- Cs2TeBrF6 [Fm-3m]: optB88-vdW DOS within ~0.2 eV of E_F 0.433 states/eV per atom
- Ge3SiC2 [P3m1]: GFN1-xTB (tight binding) DOS within ~0.2 eV of E_F 0.325 states/eV per atom, G_VRH 14.08 GPa, VRH-averaged elastic modulus E 37.71 GPa, C11 109.7 GPa, C12 48.18 GPa, C13 7.30 GPa
- A15 Mo3Ge [Pm-3n]: r2SCAN DOS within ~0.2 eV of E_F 0.497 states/eV per atom
- Pt3Se4Te2 [C2/m], at 0.5 GPa: PBE (remark: doubtful) DOS within ~0.2 eV of E_F 0.302 states/eV per atom